Calculated properties

Calculations on a single gas-phase pair of neutral Ni and Tc atoms (lowest electronic state found, relative to the separate atoms) with scalar-relativistic r²SCAN (remark: not checked against measurements) yield a potential energy of interaction with the atoms 0.7 Å apart of 545.7 eV and a potential energy of interaction with the atoms 0.8 Å apart of 307.8 eV.

With scalar-relativistic ωB97M-V, we obtain for a single gas-phase pair of neutral V and Ru atoms (lowest electronic state found, relative to the separate atoms) (remark: not checked against measurements) a potential energy of interaction with the atoms 1.2 Å apart of 30.58 eV, a potential energy of interaction with the atoms 1.3 Å apart of 15.53 eV, a potential energy of interaction with the atoms 1.4 Å apart of 6.508 eV, a potential energy of interaction with the atoms 1.5 Å apart of 1.470 eV, a potential energy of interaction with the atoms 1.6 Å apart of -1.132 eV and a potential energy of interaction with the atoms 1.8 Å apart of -2.572 eV.

Calculations on a single gas-phase pair of neutral Mg and V atoms (lowest electronic state found, relative to the separate atoms) with scalar-relativistic LDA (remark: not checked against measurements) yield a potential energy of interaction with the atoms 1.6 Å apart of 5.410 eV, a potential energy of interaction with the atoms 1.8 Å apart of 2.359 eV, a potential energy of interaction with the atoms 2 Å apart of 0.764 eV, a potential energy of interaction with the atoms 2.2 Å apart of -0.067 eV, a potential energy of interaction with the atoms 2.4 Å apart of -0.558 eV and a potential energy of interaction with the atoms 2.6 Å apart of -0.762 eV.

Calculations on an isolated pair of neutral Tc and Te atoms (lowest electronic state found, relative to the separate atoms) with scalar-relativistic ωB97M-V (remark: not checked against measurements) yield a potential energy of interaction with the atoms 1.4 Å apart of 49.13 eV, a potential energy of interaction with the atoms 1.5 Å apart of 31.68 eV, a potential energy of interaction with the atoms 1.6 Å apart of 19.56 eV, a potential energy of interaction with the atoms 1.8 Å apart of 6.369 eV, a potential energy of interaction with the atoms 2 Å apart of 0.444 eV and a potential energy of interaction with the atoms 2.2 Å apart of -2.031 eV.

Calculations on a single gas-phase pair of neutral Kr and In atoms (lowest electronic state found, relative to the separate atoms) with scalar-relativistic ωB97M-V (remark: not checked against measurements) yield a potential energy of interaction with the atoms 1.3 Å apart of 63.96 eV, a potential energy of interaction with the atoms 1.4 Å apart of 44.40 eV, a potential energy of interaction with the atoms 1.5 Å apart of 31.04 eV, a potential energy of interaction with the atoms 1.6 Å apart of 21.80 eV, a potential energy of interaction with the atoms 1.8 Å apart of 10.89 eV and a potential energy of interaction with the atoms 2 Å apart of 5.529 eV.

With scalar-relativistic ωB97M-V, we obtain for a single gas-phase pair of neutral F and Ba atoms (lowest electronic state found, relative to the separate atoms) (remark: not checked against measurements) a potential energy of interaction with the atoms 1.8 Å apart of -4.423 eV.

With scalar-relativistic MP2, we obtain for a single gas-phase pair of neutral Cu and Rh atoms (lowest electronic state found, relative to the separate atoms) (remark: not checked against measurements) a potential energy of interaction with the atoms 1.4 Å apart of 16.59 eV, a potential energy of interaction with the atoms 1.5 Å apart of 9.356 eV, a potential energy of interaction with the atoms 1.6 Å apart of 4.910 eV, a potential energy of interaction with the atoms 1.8 Å apart of 0.918 eV, a potential energy of interaction with the atoms 2 Å apart of -1.109 eV and a potential energy of interaction with the atoms 2.2 Å apart of -1.802 eV.

With scalar-relativistic Hartree-Fock, we obtain for a single gas-phase pair of neutral Cd and Pt atoms (lowest electronic state found, relative to the separate atoms) (remark: not checked against measurements) a potential energy of interaction with the atoms 0.9 Å apart of 467.2 eV and a potential energy of interaction with the atoms 1 Å apart of 296.9 eV.

Calculations on a single gas-phase pair of neutral C and Cd atoms (lowest electronic state found, relative to the separate atoms) with scalar-relativistic Hartree-Fock (remark: not checked against measurements) yield a potential energy of interaction with the atoms 0.45 Å apart of 824.4 eV, a potential energy of interaction with the atoms 0.5 Å apart of 619.0 eV, a potential energy of interaction with the atoms 0.6 Å apart of 348.4 eV, a potential energy of interaction with the atoms 0.7 Å apart of 198.9 eV, a potential energy of interaction with the atoms 0.8 Å apart of 118.1 eV and a potential energy of interaction with the atoms 0.9 Å apart of 73.34 eV.

With scalar-relativistic r²SCAN, we obtain for an isolated pair of neutral Sr and Hf atoms (lowest electronic state found, relative to the separate atoms) (remark: not checked against measurements) a potential energy of interaction with the atoms 0.8 Å apart of 566.0 eV, a potential energy of interaction with the atoms 0.9 Å apart of 351.3 eV and a potential energy of interaction with the atoms 1 Å apart of 223.0 eV.

With scalar-relativistic Hartree-Fock, we obtain for a single gas-phase pair of neutral N and Al atoms (lowest electronic state found, relative to the separate atoms) (remark: not checked against measurements) a potential energy of interaction with the atoms 0.07 Å apart of 11776.8 eV, a potential energy of interaction with the atoms 0.1 Å apart of 6988.4 eV, a potential energy of interaction with the atoms 0.125 Å apart of 4908.4 eV, a potential energy of interaction with the atoms 0.15 Å apart of 3627.9 eV, a potential energy of interaction with the atoms 0.2 Å apart of 2201.3 eV and a potential energy of interaction with the atoms 0.25 Å apart of 1448.1 eV.

Calculations on a single gas-phase pair of neutral Sc and Ti atoms (lowest electronic state found, relative to the separate atoms) with scalar-relativistic CCSD(T) (remark: not checked against measurements) yield a potential energy of interaction with the atoms 0.7 Å apart of 308.0 eV, a potential energy of interaction with the atoms 0.8 Å apart of 180.3 eV, a potential energy of interaction with the atoms 0.9 Å apart of 114.1 eV, a potential energy of interaction with the atoms 1 Å apart of 73.57 eV, a potential energy of interaction with the atoms 1.1 Å apart of 47.23 eV and a potential energy of interaction with the atoms 1.2 Å apart of 30.19 eV.

Calculations on a single gas-phase pair of neutral Sb and Ta atoms (lowest electronic state found, relative to the separate atoms) with scalar-relativistic Hartree-Fock (remark: not checked against measurements; lacks spin-orbit coupling, which matters here) yield a potential energy of interaction with the atoms 1.1 Å apart of 192.5 eV, a potential energy of interaction with the atoms 1.2 Å apart of 128.5 eV, a potential energy of interaction with the atoms 1.3 Å apart of 86.53 eV, a potential energy of interaction with the atoms 1.4 Å apart of 58.50 eV, a potential energy of interaction with the atoms 1.5 Å apart of 39.70 eV and a potential energy of interaction with the atoms 1.6 Å apart of 26.84 eV.

Calculations on a single gas-phase pair of neutral Co and Zn atoms (lowest electronic state found, relative to the separate atoms) with scalar-relativistic CCSD(T) (remark: not checked against measurements; less sure, as one determinant describes the pair poorly) yield a potential energy of interaction with the atoms 1.3 Å apart of 23.48 eV.

With scalar-relativistic MP2, we obtain for a single gas-phase pair of neutral Ba and Ta atoms (lowest electronic state found, relative to the separate atoms) (remark: not checked against measurements; lacks spin-orbit coupling, which matters here; less sure, as one determinant describes the pair poorly) a potential energy of interaction with the atoms 2 Å apart of 3.478 eV, a potential energy of interaction with the atoms 2.2 Å apart of 0.780 eV and a potential energy of interaction with the atoms 2.4 Å apart of 0.159 eV.

With scalar-relativistic LDA, we obtain for a single gas-phase pair of neutral Ca and Ge atoms (lowest electronic state found, relative to the separate atoms) (remark: not checked against measurements) a potential energy of interaction with the atoms 0.5 Å apart of 1171.8 eV, a potential energy of interaction with the atoms 0.6 Å apart of 633.7 eV, a potential energy of interaction with the atoms 0.7 Å apart of 375.6 eV, a potential energy of interaction with the atoms 0.8 Å apart of 238.7 eV, a potential energy of interaction with the atoms 0.9 Å apart of 157.0 eV and a potential energy of interaction with the atoms 1 Å apart of 102.8 eV.

With scalar-relativistic Hartree-Fock, we obtain for a single gas-phase pair of neutral Be and K atoms (lowest electronic state found, relative to the separate atoms) (remark: not checked against measurements) a potential energy of interaction with the atoms 2.2 Å apart of 1.867 eV, a potential energy of interaction with the atoms 2.4 Å apart of 1.251 eV, a potential energy of interaction with the atoms 2.6 Å apart of 0.798 eV, a potential energy of interaction with the atoms 2.8 Å apart of 0.434 eV and a potential energy of interaction with the atoms 3 Å apart of 0.214 eV.

With scalar-relativistic ωB97M-V, we obtain for a single gas-phase pair of neutral H and Sn atoms (lowest electronic state found, relative to the separate atoms) (remark: not checked against measurements) a potential energy of interaction with the atoms 1.2 Å apart of 1.664 eV, a potential energy of interaction with the atoms 1.3 Å apart of -0.212 eV and a potential energy of interaction with the atoms 1.4 Å apart of -1.397 eV.

With scalar-relativistic MP2, we obtain for an isolated pair of neutral O and Hg atoms (lowest electronic state found, relative to the separate atoms) (remark: not checked against measurements) a potential energy of interaction with the atoms 0.2 Å apart of 10006.8 eV, a potential energy of interaction with the atoms 0.25 Å apart of 6209.4 eV, a potential energy of interaction with the atoms 0.3 Å apart of 4014.9 eV, a potential energy of interaction with the atoms 0.35 Å apart of 2694.2 eV, a potential energy of interaction with the atoms 0.4 Å apart of 1881.0 eV and a potential energy of interaction with the atoms 0.45 Å apart of 1353.3 eV.

Calculations on a single gas-phase pair of neutral In and Sn atoms (lowest electronic state found, relative to the separate atoms) with scalar-relativistic r²SCAN (remark: not checked against measurements) yield a potential energy of interaction with the atoms 0.35 Å apart of 9171.1 eV, a potential energy of interaction with the atoms 0.4 Å apart of 6367.1 eV, a potential energy of interaction with the atoms 0.45 Å apart of 4626.1 eV, a potential energy of interaction with the atoms 0.5 Å apart of 3447.1 eV, a potential energy of interaction with the atoms 0.6 Å apart of 1961.4 eV and a potential energy of interaction with the atoms 0.7 Å apart of 1133.8 eV.

Calculations on an isolated pair of neutral K and Y atoms (lowest electronic state found, relative to the separate atoms) with scalar-relativistic PBE0 (remark: not checked against measurements) yield a potential energy of interaction with the atoms 0.25 Å apart of 8042.5 eV, a potential energy of interaction with the atoms 0.3 Å apart of 5282.5 eV, a potential energy of interaction with the atoms 0.35 Å apart of 3684.1 eV, a potential energy of interaction with the atoms 0.4 Å apart of 2596.9 eV, a potential energy of interaction with the atoms 0.45 Å apart of 1842.1 eV and a potential energy of interaction with the atoms 0.5 Å apart of 1347.8 eV.

With scalar-relativistic ωB97M-V, we obtain for a single gas-phase pair of neutral C and K atoms (lowest electronic state found, relative to the separate atoms) (remark: not checked against measurements) a potential energy of interaction with the atoms 1.4 Å apart of 4.961 eV, a potential energy of interaction with the atoms 1.5 Å apart of 3.395 eV, a potential energy of interaction with the atoms 1.6 Å apart of 2.235 eV, a potential energy of interaction with the atoms 1.8 Å apart of 0.496 eV, a potential energy of interaction with the atoms 2 Å apart of -1.076 eV and a potential energy of interaction with the atoms 2.2 Å apart of -1.867 eV.

With scalar-relativistic PBE0, we obtain for a single gas-phase pair of neutral Sr and Lu atoms (lowest electronic state found, relative to the separate atoms) (remark: not checked against measurements) a potential energy of interaction with the atoms 0.35 Å apart of 9160.3 eV, a potential energy of interaction with the atoms 0.4 Å apart of 6260.9 eV, a potential energy of interaction with the atoms 0.45 Å apart of 4414.6 eV, a potential energy of interaction with the atoms 0.5 Å apart of 3164.5 eV, a potential energy of interaction with the atoms 0.6 Å apart of 1653.0 eV and a potential energy of interaction with the atoms 0.7 Å apart of 929.3 eV.

Calculations on a single gas-phase pair of neutral Ne and Sr atoms (lowest electronic state found, relative to the separate atoms) with scalar-relativistic CCSD(T) (remark: not checked against measurements) yield a potential energy of interaction with the atoms 0.2 Å apart of 7322.7 eV, a potential energy of interaction with the atoms 0.25 Å apart of 4613.1 eV, a potential energy of interaction with the atoms 0.3 Å apart of 3024.9 eV, a potential energy of interaction with the atoms 0.35 Å apart of 2061.0 eV, a potential energy of interaction with the atoms 0.4 Å apart of 1458.2 eV and a potential energy of interaction with the atoms 0.45 Å apart of 1068.1 eV.

With scalar-relativistic Hartree-Fock, we obtain for a single gas-phase pair of neutral Ga and Nb atoms (lowest electronic state found, relative to the separate atoms) (remark: not checked against measurements) a potential energy of interaction with the atoms 2.2 Å apart of 0.429 eV and a potential energy of interaction with the atoms 2.4 Å apart of -0.312 eV.

With scalar-relativistic ωB97M-V, we obtain for a single gas-phase pair of neutral Hf and Re atoms (lowest electronic state found, relative to the separate atoms) (remark: not checked against measurements) a potential energy of interaction with the atoms 0.45 Å apart of 7149.5 eV, a potential energy of interaction with the atoms 0.5 Å apart of 5024.3 eV, a potential energy of interaction with the atoms 0.6 Å apart of 2545.8 eV, a potential energy of interaction with the atoms 0.7 Å apart of 1364.7 eV, a potential energy of interaction with the atoms 0.8 Å apart of 767.4 eV and a potential energy of interaction with the atoms 0.9 Å apart of 442.5 eV.

Calculations on a single gas-phase pair of neutral Sn and I atoms (lowest electronic state found, relative to the separate atoms) with scalar-relativistic Hartree-Fock (remark: not checked against measurements) yield a potential energy of interaction with the atoms 0.35 Å apart of 9642.2 eV, a potential energy of interaction with the atoms 0.4 Å apart of 6756.5 eV, a potential energy of interaction with the atoms 0.45 Å apart of 4908.3 eV, a potential energy of interaction with the atoms 0.5 Å apart of 3642.4 eV, a potential energy of interaction with the atoms 0.6 Å apart of 2066.7 eV and a potential energy of interaction with the atoms 0.7 Å apart of 1221.0 eV.

Calculations on a single gas-phase pair of neutral Zn and Ge atoms (lowest electronic state found, relative to the separate atoms) with scalar-relativistic PBE0 (remark: not checked against measurements) yield a potential energy of interaction with the atoms 2 Å apart of 0.059 eV and a potential energy of interaction with the atoms 2.2 Å apart of -0.653 eV.

With scalar-relativistic ωB97M-V, we obtain for an isolated pair of neutral He atoms (lowest electronic state found, relative to the separate atoms) (remark: the same calculation in r2SCAN missed its lab check on noble gases' repulsion below 80 eV) a potential energy of interaction with the atoms 2 Å apart of 0.051 eV and a potential energy of interaction with the atoms 2.2 Å apart of 0.019 eV.

Calculations on a single gas-phase pair of neutral K and Cd atoms (lowest electronic state found, relative to the separate atoms) with scalar-relativistic ωB97M-V (remark: not checked against measurements) yield a potential energy of interaction with the atoms 2 Å apart of 4.917 eV, a potential energy of interaction with the atoms 2.2 Å apart of 2.927 eV, a potential energy of interaction with the atoms 2.4 Å apart of 1.739 eV, a potential energy of interaction with the atoms 2.6 Å apart of 0.976 eV, a potential energy of interaction with the atoms 2.8 Å apart of 0.510 eV and a potential energy of interaction with the atoms 3 Å apart of 0.232 eV.

Calculations on a single gas-phase pair of neutral Si and P atoms (lowest electronic state found, relative to the separate atoms) with scalar-relativistic MP2 (remark: not checked against measurements) yield a potential energy of interaction with the atoms 0.4 Å apart of 1031.7 eV, a potential energy of interaction with the atoms 0.45 Å apart of 779.3 eV, a potential energy of interaction with the atoms 0.5 Å apart of 573.5 eV, a potential energy of interaction with the atoms 0.6 Å apart of 324.3 eV, a potential energy of interaction with the atoms 0.7 Å apart of 196.0 eV and a potential energy of interaction with the atoms 0.8 Å apart of 125.3 eV.

With scalar-relativistic Hartree-Fock, we obtain for a single gas-phase pair of neutral Ne and Co atoms (lowest electronic state found, relative to the separate atoms) (remark: not checked against measurements) a potential energy of interaction with the atoms 0.15 Å apart of 9280.0 eV, a potential energy of interaction with the atoms 0.2 Å apart of 5266.0 eV, a potential energy of interaction with the atoms 0.25 Å apart of 3295.9 eV, a potential energy of interaction with the atoms 0.3 Å apart of 2224.2 eV, a potential energy of interaction with the atoms 0.35 Å apart of 1527.7 eV and a potential energy of interaction with the atoms 0.4 Å apart of 1045.5 eV.